Simulation summary

Within hybrid DFT (HSE06), hexagonal SrZnSi (P6_3/mmc) is found to have a mean atomic volume of 24.1 Å³ per atom.